DFT results

- triclinic C6H6N4O3Pb (space group P-1), n-type conduction: r²SCAN with spin–orbit coupling (remark: The electrons are so heavy that they may hop rather than move in bands, which the calculation assumes) thermopower at 600 K for a doping level of 1e+18 cm⁻³ -756 uV/K, thermopower at 600 K for a doping level of 1e+19 cm⁻³ -558 uV/K, thermopower at 600 K for a doping level of 1e+20 cm⁻³ -358 uV/K, thermopower at 600 K for a doping level of 1e+21 cm⁻³ -148 uV/K
- tetragonal samarium orthovanadate (space group I4_1/amd), n-type conduction: r²SCAN with spin–orbit coupling thermopower at 600 K for a doping level of 1e+18 cm⁻³ -602 uV/K, thermopower at 600 K for a doping level of 1e+19 cm⁻³ -404 uV/K, thermopower at 600 K for a doping level of 1e+20 cm⁻³ -214 uV/K, thermopower at 600 K for a doping level of 1e+21 cm⁻³ -70 uV/K